Calculated properties

formula  space group  case  experimental value  method  remark  result
TaNi2  Fd-3m  -  -  DFT-LDA  -  density of states within about 0.4 eV of the Fermi energy 1.247 states/eV per atom
InGa2AlP3N  Pmm2  -  -  DFT (PBEsol)  -  V/N 18.4 Å3/atom
zinc-blende BP  -  +2% strain along the [110] axis, no transverse cell relaxation  unstrained BP (zincblende, F-43m): electronic permittivity 8.6, refractive index 3.1 (visible range)  BLYP  -  lowest q = 0 optical phonon frequency ν_opt (minus sign if imaginary) 743.7 cm-1; average high-frequency dielectric constant 8.849; zero-frequency electronic refractive index (directional average) 2.975
SrNiSi  P4/nmm  -  -  DFT-LDA  -  density of states within about 0.2 eV of the Fermi energy 0.582 states/eV per atom
Rb2AgInBr4  P2/m  -  -  DFT (PBEsol)  -  formation energy -1.15 eV per atom
PtSr4  P2/m  -  -  DFT (PBEsol)  -  lowest q = 0 optical phonon frequency ν_opt (minus sign if imaginary) 35.96 cm-1
Zn3VNb2Ti6  Cmmm  (001) biaxial strain, ε = +2.4%  -  HISS  -  calculated electronic band gap 0.00 eV
Ca4PSbO  I4mm  -  -  SevenNet-0 (machine-learned potential)  -  Hill-averaged shear modulus G_H 23.28 GPa; isotropic Young's modulus in the Voigt–Reuss–Hill (VRH) scheme 60.21 GPa; C11 87.94 GPa; C12 33.31 GPa; C13 30.81 GPa; C33 73.40 GPa
V4Ta2C3  P3m1  -  -  DFT (PBEsol)  -  lowest q = 0 optical phonon frequency ν_opt (minus sign if imaginary) 60.17 cm-1
CdY2O4  Cmcm  -  -  DFT-LDA  -  direction-averaged hole mass m_h (harmonic mean) 0.959 m_e
Ag2Na2Cl3Br  P4/mmm  -  -  r2SCAN meta-GGA  -  direction-averaged hole mass m_h (harmonic mean) 0.606 m_e; highest phonon frequency at q = 0 for the cell used in the calculation 208.0 cm-1; excess enthalpy over a mechanical mixture of Pm-3m Na4Cl3Br and Pm-3m Ag4Cl3Br 6.051 meV/atom
Cu2YLa  Amm2  -  -  DFT (PBEsol)  without LO-TO splitting  highest phonon wavenumber at q = 0 (without LO–TO splitting) 155 cm-1
Heusler AlCo2Ti  -  -  a = 5.848 Å (298 K)  r2SCAN meta-GGA  -  lattice parameter a 5.799 Å; density ρ 6.563 g/cm³; mean nearest-neighbour (NN) spacing 2.511 Å; d_min(Co–first shell) 2.511 Å; longest center-to-vertex distance in the Co coordination polyhedron 2.511 Å
In2BaTe4  P4/nbm  -  -  WC  -  calculated direct band gap 0.684 eV
SnTi2PbO6  R3m  -  -  DFT (PBEsol)  -  direction-averaged hole mass m_h (harmonic mean) 0.588 m_e
MgCu2SnTeSe3  Cm  -  -  r²SCAN+rVV10  -  calculated electronic band gap 0.20 eV
La4Se3O  Pm-3m  -  -  r2SCAN meta-GGA  -  density of states within about 0.4 eV of the Fermi energy 0.549 states/eV per atom
TiCs2F6  P-3m1  with the lattice vectors of Cs2HfF6  -  r2SCAN meta-GGA  doubtful: two programs disagree under PBEsol  mean nearest-neighbour (NN) spacing 2.182 Å
MoMnTi  Imma  -  -  r2SCAN meta-GGA  doubtful  calculated electronic band gap 0.00 eV
Ag2FePbS4  Fmm2  -  -  TM  -  density of states within about 0.4 eV of the Fermi energy 0.446 states/eV per atom; maximum site-projected spin moment 2.864 Bohr magnetons
MgRh2Li  Fm-3m  -  -  HSE06 hybrid DFT  -  lowest q = 0 optical phonon frequency ν_opt (minus sign if imaginary) 138.9 cm-1
Cd2TlBO3BrCl  R3  -  -  DFT (PBEsol)  -  V/N 25.0 Å3/atom
B2NP  P-4m2  uniaxial strain ε = -1% along [001]  -  r2SCAN meta-GGA  -  calculated electronic band gap 0.66 eV
InCu  P-1  with the lattice vectors of AuIn  -  r2SCAN meta-GGA  -  density of states within about 0.2 eV of the Fermi energy 0.330 states/eV per atom; mean Fermi velocity ⟨v_F⟩ 10.09 10⁵ m/s
Ir4TiSc3  P4/mmm  -  -  DFT (PBEsol)  -  lowest q = 0 optical phonon frequency ν_opt (minus sign if imaginary) 60.20 cm-1; ρ_ab (phonon-limited, 300 K) 21.90 μΩ-cm; phonon resistivity ρ_ph parallel to c at T = 300 K 7.769 μΩ-cm; electronic mean free path ℓ at 300 K 14.57 nm
chalcopyrite GaAgSe2  -  -  band gap 1.83 eV  DFT-LDA  -  calculated electronic band gap 0.18 eV
PbSi4GeC4  Cm  -  -  N12  -  density of states within about 0.2 eV of the Fermi energy 0.141 states/eV per atom
Nb5WC3N3  P3m1  -  -  HSE06 hybrid DFT  -  density of states within about 0.4 eV of the Fermi energy 0.271 states/eV per atom
PbSr2GeO4  Pmm2  -  -  r2SCAN meta-GGA  -  density ρ 5.240 g/cm³; mean nearest-neighbour (NN) spacing 2.070 Å; lattice parameter a 3.758 Å; lattice constant b 6.056 Å; c lattice constant 7.228 Å; mean separation ⟨d⟩ between germanium and its 2 closest neighbors 1.769 Å
GaIn3P3As  Cm  -  -  r2SCAN meta-GGA  -  lowest q = 0 optical phonon frequency ν_opt (minus sign if imaginary) 51.28 cm-1
TaScO4  Cmc2_1  -  -  DFT (PBEsol)  -  calculated direct band gap 3.473 eV
AlInO3  Pm-3m  -  -  DFT-LDA  -  V/N 9.6 Å3/atom